Li2PdBr4 in P4/mmm by DFT-PBE → conduction-band effective mass 0.62 mₑ